Simulation summary

crystal  symmetry  system  functional  electron affinity (EA) [eV]  experiment
Rb4Zr6CCl18 (001)  #12  outermost layer Rb2Cl6, subsurface 3 Zr, from the bulk band edges  HSE06  3.32  -
CsNiF3  R-3m  (10-11) surface, ending in Cs over F, from the bulk band edges  HSE06  0.93  -
delafossite CuTaN2  R-3m  (01-18) surface, ending in N over CuTa, from the bulk band edges  r2SCAN  4.32  -
rorisite (CaClF)  P4/nmm  (113) surface, ending in Cl over Ca, from the bulk band edges  HSE06  0.70  -
TlTaS3  Pnma  (100) surface, ending in Tl (out of TlS) over S, half a plane of S, Ta, TlS, S (out of TlS) and Ta, from the bulk band edges  r2SCAN  3.80  -
MgO  Fm-3m  (100) surface, ending in MgO over MgO, from the bulk band edges  HSE06  -0.44  MgO (Fm-3m): electron affinity = 1 eV
CuTi(PO4)2 (010)  #11  outermost layer O, subsurface O and CuTiP2O4, from the bulk band edges  HSE06  5.20  -
Sr6HfO8 (210)  #225  outermost layer O, subsurface 2 Sr (out of Sr4O2) and O, from the bulk band edges  HSE06  -0.36  -